Computed values

When the W_Cu-N_i pair in cubic Cu (Fm-3m) (108-site cell, d_pair = 1.86 Å, 4 host neighbors in common, CN(N–Cu) = 5) is calculated with r²SCAN, the d_min(N-Cu) is 1.93 Å.